At the r²SCAN level, a neutral cobalt vacancy (site 1 of 4) in WCo₄NiSi₉ [#160] (calculated in a cell of 45 atoms) shows an average outward displacement of the defect's nearest neighbors of -0.040 Å and a largest displacement magnitude among host-lattice atoms of 0.051 Å.
At the r2SCAN+D3(BJ) level, a neutral tantalum vacancy (site 2 of 2) in ZrTa₂Pt₂Se₁₀ [#156] (calculated in a cell of 45 atoms) shows an average outward displacement of the defect's nearest neighbors of -0.037 Å and a largest displacement magnitude among host-lattice atoms of 0.299 Å.
At the r²SCAN level, a neutral osmium vacancy in PbOsO₃ [#141] (calculated in a cell of 40 atoms) shows an average outward displacement of the defect's nearest neighbors of 0.214 Å and a largest displacement magnitude among host-lattice atoms of 0.271 Å.
At the r²SCAN level, a neutral Sb vacancy (8-fold site) in LaAgSb2 [P4/nmm] (32-atom cell) shows an average outward displacement of the defect's nearest neighbors of -0.015 Å and a largest displacement magnitude among host-lattice atoms of 0.050 Å.
At the PBEsol level, a neutral As vacancy (site 2 of 7) in In7AlPAs7 [Pmm2] (32-atom cell) shows an average outward displacement of the defect's nearest neighbors of -0.184 Å and a largest displacement magnitude among host-lattice atoms of 1.006 Å.
According to HSE06, a neutral N-on-C antisite (site 1 of 2) in K3ReC4N4O2 [P-1] (28-atom cell) has an average outward displacement of the defect's nearest neighbors of -0.088 Å and a largest displacement magnitude among host-lattice atoms of 0.161 Å.
According to PBEsol, a neutral barium vacancy (site 2 of 2) in BaBiO₃ [#146] (calculated in a cell of 30 atoms) has an average outward displacement of the defect's nearest neighbors of 0.275 Å and a largest displacement magnitude among host-lattice atoms of 0.411 Å.
According to r²SCAN, neutral platinum on the silver site in Pt₂AgSe₄ [#10] (calculated in a cell of 28 atoms) has an average outward displacement of the defect's nearest neighbors of -0.152 Å and a largest displacement magnitude among host-lattice atoms of 0.284 Å.
At the r²SCAN level, neutral copper on the palladium site (next to 2 Cu, 8 Pd and 2 Zn) in Pd₆CuZn₂ [#69] (calculated in a cell of 27 atoms) shows an average outward displacement of the defect's nearest neighbors of -0.029 Å and a largest displacement magnitude among host-lattice atoms of 0.085 Å.
According to r²SCAN, a neutral Ga vacancy in Nb2Co2GaBi [I-42d] (24-atom cell) has an average outward displacement of the defect's nearest neighbors of 0.014 Å and a largest displacement magnitude among host-lattice atoms of 0.134 Å.
At the r²SCAN level, a neutral Pd vacancy (site 1 of 5) in ScPd14Ag [P4/mmm] (32-atom cell) shows an average outward displacement of the defect's nearest neighbors of -0.042 Å and a largest displacement magnitude among host-lattice atoms of 0.050 Å.
According to r²SCAN, neutral cesium on the rubidium site (site 1 of 3) in CsRb₃Cd₂Sn₂ [#6] (calculated in a cell of 32 atoms) has an average outward displacement of the defect's nearest neighbors of 0.020 Å and a largest displacement magnitude among host-lattice atoms of 0.131 Å.
According to r²SCAN, a neutral Ti vacancy in TiTaCo2Al4 [Pmm2] (32-atom cell) has an average outward displacement of the defect's nearest neighbors of 0.014 Å and a largest displacement magnitude among host-lattice atoms of 0.197 Å.
According to r²SCAN, a neutral nitrogen vacancy (site 1 of 2) in Hf₈Al₂C₃N₃ [#164] (calculated in a cell of 48 atoms) has an average outward displacement of the defect's nearest neighbors of 0.023 Å and a largest displacement magnitude among host-lattice atoms of 0.046 Å.
According to r²SCAN, a neutral cobalt vacancy in CoNi₂Sb [#123] (calculated in a cell of 32 atoms) has an average outward displacement of the defect's nearest neighbors of -0.004 Å and a largest displacement magnitude among host-lattice atoms of 0.051 Å.
According to r²SCAN, a neutral Ti-on-Ga antisite in Ti5InGa2 [I4/mcm] (32-atom cell) has an average outward displacement of the defect's nearest neighbors of 0.013 Å and a largest displacement magnitude among host-lattice atoms of 0.082 Å.
According to r²SCAN, neutral sulfur on the silver site in Na₂AgAsS₄ [#82] (calculated in a cell of 32 atoms) has an average outward displacement of the defect's nearest neighbors of 0.054 Å and a largest displacement magnitude among host-lattice atoms of 1.111 Å.
According to r²SCAN, a neutral yttrium vacancy (site 1 of 2) in Y₈Sn₅Bi [#82] (calculated in a cell of 28 atoms) has an average outward displacement of the defect's nearest neighbors of -0.035 Å and a largest displacement magnitude among host-lattice atoms of 0.333 Å.
At the r²SCAN level, a neutral cesium vacancy in Cs₂PbCl₆ [#147] (calculated in a cell of 27 atoms) shows an average outward displacement of the defect's nearest neighbors of 0.035 Å and a largest displacement magnitude among host-lattice atoms of 0.054 Å.
According to r²SCAN, neutral zinc on the nitrogen site in ZnTiN₂ [#122] (calculated in a cell of 40 atoms) has an average outward displacement of the defect's nearest neighbors of 0.294 Å and a largest displacement magnitude among host-lattice atoms of 0.581 Å.
At the r²SCAN level, a neutral aluminum vacancy (next to 8 Al and 4 Cu) in IrCuAl₆ [#123] (calculated in a cell of 32 atoms) shows an average outward displacement of the defect's nearest neighbors of -0.027 Å and a largest displacement magnitude among host-lattice atoms of 0.074 Å.
At the r²SCAN level, a neutral gold vacancy in AgAuS₂ [#14] (calculated in a cell of 32 atoms) shows an average outward displacement of the defect's nearest neighbors of 0.097 Å and a largest displacement magnitude among host-lattice atoms of 0.753 Å.
According to r²SCAN, neutral rhodium on the ruthenium site (site 11 of 11) in Ru₁₅Rh [#38] (calculated in a cell of 48 atoms) has an average outward displacement of the defect's nearest neighbors of 0.010 Å and a largest displacement magnitude among host-lattice atoms of 0.016 Å.
According to r²SCAN, a neutral Cu-on-Al antisite (next to 7 Al, 3 Cu and 2 Mo) in TaMoCuAl8 [Cm] (33-atom cell) has an average outward displacement of the defect's nearest neighbors of -0.040 Å and a largest displacement magnitude among host-lattice atoms of 0.225 Å.